DFT results

Q: What does PBEsol on rescaled r²SCAN geometries give for cleavage along a (111) plane doped with Mo at Rh sites in Rh in Fm-3m, no. 225 (4.0 Mo per nm² or 1 per 4 primitive cells of the plane, neutral cell, cut between atomic planes 2.19 Å apart) (remark: the same calculation in r2SCAN missed its lab check; may be of another magnetic state)?
A: The change in relaxed work of separation per Mo atom (bulk-to-surface segregation energy, negative if embrittling) is 0.41 eV and the relative shift of the relaxed separation work from the pure-crystal value is 5.4 %.